Formula, Space group, Case, Functional, Result
CuPt-ordered GaAs₀.₅P₀.₅, -, As self-interstitial, HSE06 hybrid DFT, (0/+) charge transition level above the VBM 0.97 eV; donor ionization energy (0/+) 0.88 eV; acceptor ionization energy (-/0) 1.08 eV; (-/0) charge transition level below the CBM 0.78 eV
triclinic C₁₈H₃₆La₂O₁₈S₆, P1̄, "(11̄1) surface plane, top layer HO (out of CH₃O₂S), then 2 H, C, CH, O, HOS, CO, CH₂OS (out of CH₃O₂S) and H, from the bulk band edges", r²SCAN+rVV10, electron affinity χ 1.83 eV